Calculated properties

| formula | case | functional | remark | result |
|---|---|---|---|---|
| amorphous InGaZnO4 of low density (5.24 g/cm³) | O atom (bonded to 3 In; 3.49 Å from the defect) at an O vacancy (charge +2; the missing O was bonded to 3 In and 1 Zn; nearest metals In at 2.4 Å, In at 2.6 Å, Zn at 2.8 Å, In at 3.2 Å and Zn at 3.3 Å) | LAK on r²SCAN geometries | such values missed their lab check; a learned potential made the glass; includes a lasting rearrangement of the glass | C_Q (e²qQ/h) of ¹⁷O 5.44 MHz |
| amorphous In-Ga-Zn-O (In:Ga:Zn = 3:1:2) | O atom (neighbours Zn at 1.83 Å (which has 3 O), In at 2.09 Å (5 O), In at 2.11 Å (6 O); 2.98 Å from the defect) at an O vacancy (charge +2; the missing O was bonded to 2 In and 2 Zn; nearest metals Zn at 1.9 Å, In at 2.2 Å, In at 2.3 Å, Zn at 2.5 Å and In at 3.6 Å) | HSE06 on r²SCAN geometries | such values missed their lab check; a learned potential made the glass | C_Q (e²qQ/h) of ¹⁷O 4.39 MHz; quadrupole asymmetry parameter η 0.16 |